SrInFeF6 (P3m1) / r²SCAN / volume per atom: 13.8 A^3/atom
hexagonal Mg2CdBN3 (P63/mmc) / PET-OMat-S (machine-learned potential) / volume per atom: 14.0 A^3/atom
rhombohedral Rb2InBiI6 (R3), P = 4 GPa / r²SCAN / volume per atom: 38.6 A^3/atom
SnSi2CGe2 (Imm2) / HSE / volume per atom: 19.1 A^3/atom